individual Ta atom on the (100) surface of W by transition-state theory on PBEsol with r²SCAN+rVV10's prefactor (remark: the same calculation in r2SCAN+rVV10 missed its lab check on barriers; the prefactor is assumed, and may be tenfold off) -> exchange rate per path with a surface atom at 25 °C 1.2e-21 s⁻¹, exchange rate per path with a surface atom at 100 °C 6.2e-15 s⁻¹, exchange rate per path with a surface atom at 250 °C 2.7e-07 s⁻¹, exchange rate per path with a surface atom at 400 °C 0.0047 s⁻¹
a single Ru adatom on one layer of pseudomorphic Pd on Cu(100) by transition-state theory on RPBE with r²SCAN+rVV10's prefactor (remark: not checked against measurements; the adatom is metastable, as it's lower once it enters or rearranges the surface; the adatom is partly embedded, or the surface buckles under it; probably depends on the cell's size; the added element's arrangement is assumed; the prefactor is assumed, and may be tenfold off) -> exchange rate per path with a surface atom at 25 °C 550000 s⁻¹, exchange rate per path with a surface atom at 100 °C 1.3e+07 s⁻¹, exchange rate per path with a surface atom at 250 °C 4.6e+08 s⁻¹, exchange rate per path with a surface atom at 400 °C 3.4e+09 s⁻¹
single W adatom on Al(111) with 0.25 ML Ru substituted into the top layer by transition-state theory on r²SCAN+rVV10 (remark: not checked against measurements; the adatom is metastable, as it's lower once it enters or rearranges the surface; a lower route may have been missed; the adatom is partly embedded, or the surface buckles under it; probably depends on the cell's size; functionals disagree on its spin; the added element's arrangement is assumed; the prefactor is assumed, and may be tenfold off; only a scale, as the barrier is under 3 kT) -> exchange rate per path with a surface atom at 400 °C 4.3e+11 s⁻¹
individual Co atom on the (0001) surface of Mg by transition-state theory on PBEsol with r²SCAN+rVV10's prefactor (remark: the same calculation in r2SCAN+rVV10 missed its lab check on barriers; the prefactor is assumed, and may be tenfold off; only a scale, as the barrier is under 3 kT) -> exchange rate per path with a surface atom at 250 °C 1.5e+11 s⁻¹, exchange rate per path with a surface atom at 400 °C 2.8e+11 s⁻¹